First-principles data

RuAlGa (50% Ga) (Pm3̄m, no. 221), random substitutional alloy
functional: DFT (r2SCAN)
mean nearest-neighbor Ru–Al bond distance: 2.59 angstrom
mean nearest-neighbor Ru–Ga bond distance: 2.59 angstrom

imiterite (Ag₂HgS₂) (P2₁/c, no. 14)
functional: DFT (r2SCAN)
enthalpy of formation: -0.16 eV atom⁻¹

Sr₂Ti₂O₅ (P4/mmm, no. 123), (001) facet, terminated by half a plane of Sr, with 2 O beneath
functional: DFT (r2SCAN)
shift of the outer Sr atoms toward the vacuum, relative to the slab midplane: -0.16 angstrom

Ge(TeO₃)₂ (P2₁/c, no. 14), N replacing O (N_O), 4e site at (0.29, 0.15, 0.99), most favorable growth conditions for the defect
functional: r²SCAN with HSE06 band edges
formation energy at the VBM for charge state +3: 0.25 eV
formation energy at the VBM for charge state +2: 1.49 eV
formation energy at the VBM for charge state 0: 3.93 eV
formation energy at the VBM for charge state -1: 6.04 eV

Ba₂Zr₆O₁₃ (C2/m, no. 12), (001) facet, Zr-terminated, with O and O beneath
functional: DFT (r2SCAN)
shift of the outer Zr atoms toward the vacuum, relative to the slab midplane: 0.00 angstrom

C₉H₅CrNO₄ (P2₁/c, no. 14), N vacancy (V_N), reservoirs: phases into which the host would decompose
functional: r²SCAN+rVV10 with HSE06 band edges
formation energy at the VBM for charge state +1: 2.27 eV
formation energy at the VBM for charge state 0: 2.19 eV
formation energy at the VBM for charge state -1: 3.75 eV

diamond cubic Si (Fd-3m), Pd on Si's site
functional: DFT (r2SCAN)
trap level Et − Ev (+2/+1): -0.07 eV
trap level Et − Ev (+1/0): 0.23 eV
trap level Et − Ev (0/-1): 0.65 eV
experimental value: Si (Fd-3m): defect level above the valence band = 0.14 eV (single crystal, for Pd, double donor, substitutional), defect level above the valence band = 0.32 eV (for Pd, donor, atomic configuration uncertain, Hall effect or DLTS), defect level above the valence band = 0.34 eV (for Pd, acceptor, deep level)

K2Y4Cu4Se9 (C2/m), (001) surface, ending in Se over KCu, from the bulk band edges
functional: DFT (r2SCAN)
EA: 3.25 eV